Simulation summary

Q: What does PBEsol give for the ThBa2S6(100) surface [P4_2/nmc] (slab thickness = 10.9 Å)?
A: The E_vac − E_VBM is 4.38 eV.

Task: estimate the r2SCAN result for the Cd2MgSSe2(100) surface [Cmc2_1] (slab thickness = 6.3 Å).
Answer: CBM depth below vacuum 3.74 eV

Q: What does PBEsol give for iodine on the tellurium site (I_Te) in neptunium monotelluride [Fm-3m] (sublattice concentration 1/16)?
A: The density of states N(E) averaged over approximately EF ± 0.4 eV is 3.416 states/eV per atom, the spin polarization near EF is 86.38 %, the total magnetization of the cell is 71.37 μB and the maximum atom-resolved spin moment is 3.899 μB.

Q: What does r2SCAN give for neutral antisite titanium on the vanadium sublattice (Ti_V) in MnV2Ti [Immm] (36-atom supercell)?
A: The maximum change in position of a host atom is 0.054 angstrom.

Task: estimate the PBEsol result for Bi substituting for Sn in CdSn2Te3 [I4/mmm] (1 in 10).
Answer: density of states N(E) averaged over approximately EF ± 0.4 eV 0.222 states/eV per atom

Q: What does HSE06 give for the (11-20) surface of InGa4PSb4 [R3m] (8.6 Å film)?
A: The E_vac − E_VBM is 5.02 eV.

Task: estimate the optPBE-vdW result for Bi substituting for Zn (site 1 of 5) in MgZn5SeTe5 [P1] (1 in 10) (remark: doubtful: it includes the strain energy of another functional's geometry).
Answer: substitutional energy 2.03 eV

Q: What does SevenNet-l3i5 (machine-learned potential) give for Ti3GeC [Cmcm] (remark: without LO-TO splitting)?
A: The ω_max(Γ) is 561 cm^-1.

Q: What does PET-OMat-S (machine-learned potential) give for La2YNi [P4mm]?
A: The lowest ω_opt(Γ) (< 0 if imaginary) is 53.57 cm^-1.

Q: What does r2SCAN-L give for the Ga5Ni4Ru(110) surface [P4/mmm] (slab thickness = 4.2 Å)?
A: The density of states N(E) averaged over approximately EF ± 0.2 eV is 0.728 states/eV per atom.

Task: estimate the HSE06 result for La2Pd4Pt2Ga [C2/m] (remark: doubtful: it includes the strain energy of another functional's geometry).
Answer: formation energy -1.05 eV/atom

Q: What does HSE06 give for the (010) surface of Sc5BiTe4 [Immm] (8.8 Å film)?
A: The calculated band gap is 0.00 eV.

Q: What does r2SCAN+SOC give for V3Al [Pm-3n]?
A: The density of states N(E) averaged over approximately EF ± 0.4 eV is 1.432 states/eV per atom.

Task: estimate the r2SCAN result for V2Ta2N3 [Fmmm] (remark: doubtful).
Answer: E_mix (ref. V4N3 and Ta4N3, both I4/mmm) 17.44 meV atom⁻¹

Task: estimate the PET-OMAD-S (machine-learned potential) result for boron on the carbon site (B_C) in Hf2MgC [R3m] (sublattice concentration 1/7).
Answer: substitutional energy 1.16 eV

Task: estimate the r2SCAN result for the (10-11) surface of YTi6Sn4 [R-3m] (4.8 Å film).
Answer: work function φ 4.05 eV

Task: estimate the r2SCAN+D3(BJ)-ATM result for the neutral gallium self-interstitial (Ga_i) in ordered In0.25Ga0.75S [R3m] (32-site supercell, all Δμ = 0 relative to the elemental phases).
Answer: E_form 2.17 eV

Task: estimate the r2SCAN result for Ti4CaSrBa2O12 [I4mm].
Answer: volume per atom 12.3 Å3/atom

Task: estimate the HSE06 result for Mo3Ti4 [Cm].
Answer: calculated band gap 0.00 eV

Q: What does HSE06 give for the Rb2N3I(100) surface [P4/mbm] (slab thickness = 9.3 Å)?
A: The γ_surf is 0.14 J/m^2.

Q: What does PET-OMat-S (machine-learned potential) give for Ga2Zr2Ti [P4/mbm]?
A: The volume per atom is 19.1 Å3/atom.

Task: estimate the rVV10 result for the Pd2P(111) surface [Fm-3m] (slab thickness = 19.6 Å).
Answer: density of states N(E) averaged over approximately EF ± 0.2 eV 0.669 states/eV per atom

Q: What does PBEsol give for aluminum on the zinc site (Al_Zn) (next to 5 Pd, 1 Ti and 8 Zn) in Zn3Pd2Ti [P4mm] (sublattice concentration 1/12)?
A: The lattice parameter along the a axis is 3.174 angstrom, the c is 8.516 angstrom, the average distance from the impurity site to the 14 nearest atoms is 2.831 angstrom and the volume change per atom is 0.385 %.

Q: What does r2SCAN give for nitrogen on the oxygen site (N_O) (site 5 of 5) in clinohedrite (CaH2ZnSiO5) (sublattice concentration 1/20)?
A: The lattice parameter along the a axis is 5.149 angstrom, the unit-cell edge length b is 15.94 angstrom, the c is 5.406 angstrom, the average distance from the impurity site to the 2 nearest atoms is 1.759 angstrom and the volume change per atom is 1.044 %.